Simulation summary

## Σ31 (651)[-111] symmetric tilt grain boundary in fcc Cu
r²SCAN + Landauer transport results
remark: this method missed its lab check
Sharvin-corrected specific resistance: 0.0933 fΩ m²
average electron reflection coefficient: 9.81 %
Landauer–Büttiker conductance per unit area: 1.052 ×10¹⁵ S/m²

## Σ49 (9-14)[11-2] symmetric tilt grain boundary in bcc Nb
LAK + Landauer transport results
remark: the same calculation in r2SCAN missed its lab check; a lower structure may exist
Sharvin-corrected specific resistance: 0.825 fΩ m²
average electron reflection coefficient: 60.8 %
Landauer–Büttiker conductance per unit area: 0.7370 ×10¹⁵ S/m²

## asymmetric 43.1° grain boundary (3 -15 5)/(13 -9 3) (Σ37) in fluorite CoSi2
PBEsol + Landauer transport results
remark: the same calculation in r2SCAN missed its lab check on pure metals' clean boundaries
Sharvin-corrected specific resistance: 2.80 fΩ m²
1 − T̄ for electrons incident from the (3 -15 5) grain (T̄ = mean transmission probability): 69.4 %
1 − T̄ for electrons incident from the (13 -9 3) grain (T̄ = mean transmission probability): 69.5 %
Landauer–Büttiker conductance per unit area: 0.2476 ×10¹⁵ S/m²

## the Σ13 (431)[-111] symmetric tilt grain boundary in fcc Al
PBEsol + Landauer transport results
remark: the same calculation in r2SCAN missed its lab check
Sharvin-corrected specific resistance: 0.326 fΩ m²
average electron reflection coefficient: 32.3 %
Landauer–Büttiker conductance per unit area: 0.9927 ×10¹⁵ S/m²

## Σ83 (119)[1-10] symmetric tilt grain boundary in fcc Ir
r²SCAN + Landauer transport results
remark: this method missed its lab check
Sharvin-corrected specific resistance: 0.576 fΩ m²
average electron reflection coefficient: 53.9 %
Landauer–Büttiker conductance per unit area: 0.9348 ×10¹⁵ S/m²

## Σ59 (553)[1-10] symmetric tilt grain boundary in CsCl-type RhAl
PBEsol + Landauer transport results
remark: the same calculation in r2SCAN missed its lab check on pure metals' clean boundaries
Sharvin-corrected specific resistance: 3.76 fΩ m²
average electron reflection coefficient: 61.7 %
Landauer–Büttiker conductance per unit area: 0.1643 ×10¹⁵ S/m²

## Σ51 (117)[1-10] symmetric tilt grain boundary in fcc Au
r²SCAN + Landauer transport results
remark: this method missed its lab check
Sharvin-corrected specific resistance: 0.161 fΩ m²
average electron reflection coefficient: 12.3 %
Landauer–Büttiker conductance per unit area: 0.7679 ×10¹⁵ S/m²

## [1-100] symmetric tilt grain boundary with boundary plane (11-24) in hcp Ti
r²SCAN + Landauer transport results
remark: this method missed its lab check; the boundary changed form in its last relaxation
Sharvin-corrected specific resistance: 7.55 fΩ m²
average electron reflection coefficient: 83.2 %
Landauer–Büttiker conductance per unit area: 0.1103 ×10¹⁵ S/m²

## the Σ41 (540)[001] symmetric tilt grain boundary in rock-salt TiN
r²SCAN + Landauer transport results
remark: this method missed its lab check on pure metals' clean boundaries; a lower structure may exist; may not be converged
Sharvin-corrected specific resistance: 0.639 fΩ m²
average electron reflection coefficient: 44.6 %
Landauer–Büttiker conductance per unit area: 0.6967 ×10¹⁵ S/m²

## the Σ75 (7-51)[11-2] symmetric tilt grain boundary in bcc W
r²SCAN + Landauer transport results
remark: this method missed its lab check
Sharvin-corrected specific resistance: 1.21 fΩ m²
average electron reflection coefficient: 49.9 %
Landauer–Büttiker conductance per unit area: 0.4129 ×10¹⁵ S/m²